DFT results

We ran r2SCAN on Sc3Pt2Zn intermetallic in P-3m1 and found that its mean Bader effective charge Q_B of Sc is 1.62 e, its mean Bader effective charge Q_B of Pt is -2.07 e and its mean Bader effective charge Q_B of Zn is -0.74 e.

We ran r2SCAN on Y3SbO3 in C2/m and found that its average atomic basin volume of yttrium from Bader analysis is 14.1 Å³, its average atomic basin volume of antimony from Bader analysis is 40.5 Å³ and its average atomic basin volume of oxygen from Bader analysis is 15.6 Å³.

When CaAg8Ga4 intermetallic in I4/mmm is calculated with r2SCAN, the ω_p is 5.22 eV, the rms Fermi velocity ⟨v_F²⟩^(1/2) is 8.47 ×10⁵ m/s, the λ × ρ_0 is 16.6 ×10⁻¹⁶ Ω m², the ħω_p,min is 4.71 eV, the largest principal value of ω_p is 6.12 eV and the product of bulk resistivity and mean free path (ρ_0λ) along the optimal axis is 12.2 ×10⁻¹⁶ Ω m².

We ran r2SCAN on calcium copper fluoride (CaCuF5) in P2_1/c and found that its splitting between the top valence band and the next same-spin band is 0.00 eV.